DFT results

1. HfS2 (R-3m, #166), freestanding sheet, 3 layers thick: mTASK CBM depth below vacuum 4.6 eV
2. MnFe3Co (Cm): hybrid DFT (HSE06) density of states within about 0.4 eV of the Fermi energy 0.408 states/eV per atom, degree of spin polarisation around EF -51.25 %, largest single-site spin moment (m_max) 3.393 μ_B
3. SnPb3S2Se2 (Pmm2, #25), phosphorus substituting for selenium (next to 6 Pb), 1-in-8 replacement: DFT-PBEsol ΔE_sub 1.6 eV
4. IrPt7 (Fm-3m), neutral Ir vacancy, 32-atom cell: hybrid DFT (HSE06) density of states within about 0.4 eV of the Fermi energy 1.205 states/eV per atom
5. AlZn2Ba2 (C2/m, #12): DFT-PBEsol K0 26 GPa
6. Ir4Zr3HfSb4 (P-42m, #111): LAK density of states within about 0.4 eV of the Fermi energy 0.192 states/eV per atom
7. NbHf4N4 (I4/m, #87), (001) facet, film thickness 6.8 Å: DFT (r2SCAN) mean NN distance 2.184 Å, slab thickness between the outermost nuclei 4.687 Å, min. internuclear distance 2.160 Å
8. ZnCd2S2Te (P3m1, #156), (11-20) facet, film thickness 4.1 Å: DFT-PBEsol specific surface energy 0.2 J/m²
9. Ga3AlBaO7 (P6_3, #173): DFT-PBEsol K0 146 GPa
10. ZnVHf2 (P4/mmm, #123), (110) facet, film thickness 20.8 Å: hybrid DFT (HSE06) calculated E_gap 0.0 eV
11. BaCu2Al3 (Cmcm), Au substituting for Cu, 1 in 8: AM05 (remark: doubtful: it includes the strain energy of another functional's geometry) ΔE_sub -0.7 eV
12. AlInSb2 (R3m, #160), (11-20) facet, film thickness 11.2 Å: DFT-PBEsol CBM depth below vacuum 4.2 eV
13. PbSr3Te4 (P4/mmm, #123), neutral lead vacancy, 32-atom supercell: DD-PBE0 calculated widest gap in the density of states around EF 1.451 eV, calculated HOMO-LUMO energy gap ΔEHL 0.440 eV
14. Ni3Pt3Co (Imm2, #44): DFT (r2SCAN) average volume per atom 13 A^3/atom
15. BiCuCa (Pnma, #62), (010) facet, film thickness 9.2 Å: hybrid DFT (HSE06) CBM depth below vacuum 3.3 eV
16. Sn2Se3 (P-3m1), sheet, 1 layer: HSE12s WF 5.1 eV
17. double perovskite RuNiLa2O6, antimony substituting for nickel, 1-in-4 replacement: DFT (r2SCAN) net magnetic moment of the simulation cell (spin only) 11 μ_B, largest single-site spin moment (m_max) 1.654 μ_B
18. PtSnHfS6 (P312, #149), freestanding sheet, thickness 1 layer: optB88-vdW ionization energy 6.6 eV
19. Y2SiMoO8 (C2, #5): DFT (r2SCAN) cell parameter a 7.117 Å, lattice parameter b 11.00 Å, lattice parameter c 5.033 Å
20. Hg4Mg2SeS5 (P1, #1): PET-MAD-S 1.6 (machine-learned potential) K0 54 GPa
21. B2 VRu (Pm-3m), Zn substituting for V, 1 in 16: r2SCAN-L (remark: doubtful: it includes the strain energy of another functional's geometry) ΔE_sub -0.9 eV
22. Zn2Ag2Sr3P4 (P-3m1, #164), selenium substituting for phosphorus (4-fold site), 1-in-16 replacement: hybrid DFT (HSE06) ΔE_sub -0.3 eV
23. LaScPd2Ga2 (P-3m1), (10-10) surface, 11.5 Å film: BLYP (remark: doubtful: it includes the strain energy of another functional's geometry) specific surface energy 1.0 J/m²
24. Zn2AuLa (Cmcm, #63): DFT (r2SCAN) cell parameter a 4.669 Å, lattice parameter b 10.24 Å, lattice parameter c 6.876 Å, crystal density 9.431 g/cm3, mean NN distance 2.743 Å, min. internuclear distance 2.567 Å
25. RuCr3 (P4/mmm, #123): DFT-PBEsol average volume per atom 12 A^3/atom
26. Y4CBiSb (Cmcm, #63): HSEsol+SOC density of states within about 0.4 eV of the Fermi energy 0.625 states/eV per atom
27. AlVLa3S7 (P6_3, #173), neutral lanthanum vacancy, 24-atom supercell: DFT (r2SCAN) (remark: not the ground state) net magnetic moment of the simulation cell (spin only) 3 μ_B, largest single-site spin moment (m_max) 1.571 μ_B
28. Ta2MnF12, neutral fluorine vacancy (site 6 of 6) in a sheet, 30-atom supercell: hybrid DFT (HSE06) ionization energy 6.5 eV
29. EuHg3 (P63/mmc): PET-OMat-S (machine-learned potential) (remark: not the ground state) lowest optical-branch frequency at the BZ center (negative for an imaginary mode) 18.87 cm^-1
30. Zr3CAs (Cmcm, #63), (110) facet, film thickness 13.3 Å: hybrid DFT (HSE06) calculated E_gap 0.0 eV
31. GaIn3Pt2Ca2 (Cm, #8), tantalum substituting for calcium (next to 3 Ga, 7 In and 3 Pt), 1-in-8 replacement: WC (remark: doubtful: it includes the strain energy of another functional's geometry) ΔE_sub 3.0 eV
32. RuIr4Cr (Amm2, #38): DFT (LDA) density of states within about 0.4 eV of the Fermi energy 0.854 states/eV per atom